Task: estimate the DFT (PBEsol) result for the band of the torsion of OH bonded to Hf (one mode per cell) at the reacting site after the step Hf-O-H* + Ti(OMe)4 → Hf-O-Ti(OMe)3* + MeOH (earlier: HfCl4 binds at O-H and loses Cl as HCl, then H2O replaces the grafted group's Cl with OH, releasing HCl (three times)) on hydroxylated α-cristobalite SiO2(101) (single silanols, 4.9 OH/nm²) (slab model with a cell area of 1.6 nm²) (remark: such values missed their lab check in r2SCAN+rVV10; the product may have lower forms; less sure, as it couples to atoms that were held).
Answer: ν̃_harm 367 cm⁻¹